Calculated properties

RPBE//rev-vdW-DF2 run on dissociation of adsorbed SiH₃N(CH₃)₂ into adsorbed SiH₂N(CH₃)₂ and H on the Br-covered, Si-terminated Mo₃Si(110) surface (7.4 Br nm⁻²), 1.35 nm² surface supercell (remark: getting through the layer probably has a higher barrier) finished: transition-state energy relative to the gas-phase reactant = 2.46 eV
DFT-r2SCAN run on regular bond between Si and N near the interface of nitrided SiO₂/Si(001), 1.5 Å into the amorphous SiO2 from interface 1, total charge 0, reaction: Si-N + NH3 → Si-NH2 + H-N (remark: one path at one site in one model; the bonds that change differ from those named; not checked against measurements) finished: initial-state energy relative to the isolated neutral site and gas-phase NH₃ = 1.40 eV, energy at the top of the minimum-energy path relative to the unreacted neutral site and isolated NH₃ = 2.13 eV, ΔEFS vs. neutral site + NH₃(g) = 1.88 eV